Computed values

[scalar-relativistic r2SCAN] oxygen–zinc neutral-atom pair in isolation, lowest electronic state found, head-on collision, by centre-of-mass energy (remark: not checked against measurements): distance of closest approach (at 1000 eV) = 0.3897 Å, distance of closest approach (at 3000 eV) = 0.2464 Å
[ωB97M-V//ωB97X-D3(BJ)] gas-phase dissociation Mo(EtCp)(CO)(NO)⁺ → Mo(EtCp)(NO) + CO⁺ (remark: not checked against measurements; the double hybrid and the other functionals disagree; a ground state's spin is unsure): dissociation energy at 0 K = 9.49 eV
[r2SCAN] scandium-doped GaN, hexagonal BN-like polymorph with planarity enforced, 25% cation-site doping, clamped to the wurtzite phase's (0001) plane at +2% biaxial strain, one quasi-random Ga36Sc12N48 cell (remark: not checked against measurements): energy relative to the wurtzite film = 288.4 meV per formula unit
[r2SCAN+rVV10] TaN(100) (cubic, clean, distorted), O atom (in OH; bonded to H, and to Ta of the surface) of reacted acetic acid (split into C2H3O (on Ta) and OH (on Ta)), coverage 0.65 per nm² (remark: the thin slab distorts; the surface is metastable, as it has a lower form; other products may be lower): bond length O-H = 0.96 Å, bond length O-Ta (to the surface) = 1.95 Å, height above the adsorbate-free surface's top heavy atom = 1.5 Å
[a collision-limit estimate on PBE0-D3(BJ)] gas-phase reaction FeBr2 → FeBr + Br (remark: not checked against measurements; a ground state's spin is unsure): log10 of an upper bound on the high-pressure rate constant in s⁻¹ (200 °C) = -28.6, log10 of an upper bound on the high-pressure rate constant in s⁻¹ (300 °C) = -20.7, log10 of an upper bound on the high-pressure rate constant in s⁻¹ (400 °C) = -15.2
[r2SCAN] Mn at the coincidence boundary between Ru (0001) and WC-prototype TaN (0001) terminated by Ta, substituting for Ru 1.2 Å from the interface plane, one solute atom per 1.01 nm², matched at 16:13 surface cells, rotated by 13.9°, TaN strained by 2.2% and 2.2% (remark: not checked against measurements; an idealized interface, with no sites tried inside the TaN): segregation energy from a substitutional site in bulk Ru (negative if bound) = -0.11 eV
[DD-PBE0 on HSE06 geometries] monoclinic HfO2, Mn substitutional on Hf, charge +2, spin 5/2, about C1 symmetry, nucleus: O with 1 Mn at 2.05 Å and 2 Hf at 2.29 to 2.39 Å, 2.05 Å from the atom with the most spin: isotropic ¹⁷O hyperfine coupling a = -10.9 MHz, axial ¹⁷O hyperfine coupling b (A∥ = a + 2b) = -24.6 MHz, quadrupole coupling eQVzz/h of ¹⁷O = -12.6 MHz, net spin on the atom (in its Voronoi cell) = 0.862 electrons
[RPBE//rev-vdW-DF2] (011) orthorhombic IrSi surface [Pnma], outer planes as cut: Ir2/Ir2/Si2/Si2 at depths of 0.0/0.3/1.1/2.1 Å, axes: 5.6 × 3.3 × 6.3 Å (remark: not checked against measurements): surface energy (at mid-range chemical potentials) = 2.5 J/m2
[HSE06 on r2SCAN geometries] amorphous In-Ga-Zn oxide (In:Ga:Zn = 1:3:2), O atom (bonded to 1 In, 1 Ga and 2 Zn; 3.06 Å from the defect) at interstitial H (charge +1; as a hydroxyl; nearest metals Zn at 2.4 Å, In at 2.5 Å, In at 2.8 Å, Ga at 2.9 Å and Zn at 2.9 Å) (remark: such values missed their lab check; a learned potential made the glass): quadrupole coupling C_Q of ¹⁷O = 1.36 MHz
[PBE0-D3(BJ)/SMD//B3LYP-D4] aqueous Si(OH)F2-H + OH⁻ reaction (Si-H bond broken), 3 further explicit waters, etchant at 1 mol/L, an alternative to the lowest path found, associative path (remark: this method missed its lab check): Gibbs energy barrier at 25 °C (largest rise from the reactants or any minimum reached first) = 78.4 kJ/mol
[r2SCAN] amorphous In-Ga-O with In:Ga = 3:1, O atom (bonded to 2 In and 1 Ga; 2.03 Å from the defect) at interstitial H (charge +1; as a hydroxyl; nearest metals In at 2.6 Å, In at 2.7 Å, In at 2.8 Å, Ga at 2.9 Å and In at 3.5 Å) (remark: such values missed their lab check; a learned potential made the glass): quadrupole coupling C_Q of ¹⁷O = 3.46 MHz, field-gradient asymmetry η = 0.42
[r2SCAN with semicore states] amorphous 10:1:1 indium-gallium-zinc oxide, O atom (bonded to 4 In at 2.16 to 2.22 Å), defect-free, quenched sample 4 (remark: such values missed their lab check; a learned potential made the glass): quadrupole coupling C_Q of ¹⁷O = 2.38 MHz
[RPBE//r2SCAN+rVV10] reconstruction of the clean β-phase Ga2O3 (010) face, after HCl adsorption (2.9 molecules nm⁻²), reaction HCl(g) → HCl(surface, split or whole), 1.37 nm² cell (remark: not checked against measurements): mean reaction energy (from zero up to this coverage) = -1.78 eV, mean reaction energy (from 0.7 per nm² up to this coverage) = -1.93 eV
[HSE06 on r2SCAN+rVV10 geometries] isolated slab with 6 metal-atom layers built from bulk P42/nmc Hf0.5Zr0.5O2 in the (001) orientation, indexed on a 3.6 × 3.6 × 5.2 Å cell, Hf and Zr in alternate planes, with 2 HCl taken up on each face per 26 Å² cell (remark: not checked against measurements; sensitive to the arrangement of H): magnitude of the difference between its faces' vacuum levels = 0.00 eV, change in ionisation energy from the bare film (from the bulk band edge, mean of both faces) = 1.03 eV
[ωB97M-V/C-PCM//B3LYP-D4] Si–O bond cleavage in Si(OH)2F-OSi(OH)3 (a cluster model of SiO2) by aqueous F⁻ in the presence of NH4⁺, 3 further explicit waters, etchant at 1 mol/L, its parts already together, associative path (remark: this method missed its lab check): Gibbs energy barrier at 25 °C (largest rise from the reactants or any minimum reached first) = 53.1 kJ/mol, log10 of the Eyring rate per bond in s⁻¹ (25 °C, 1 mol/L of preassociated etchant) = 3.5
[rev-vdW-DF2] CH3NHCH2(a) → CH3NHCH(a) + H(a) on the Mo(110) facet: C-H distance in the transition state (breaking bond) = 1.62 Å, magnitude of the transition state's imaginary frequency (rigid slab) = 939 cm-1, net Bader charge on the adsorbate in the transition state = -0.67 e, zero-point correction to the forward barrier = -0.16 eV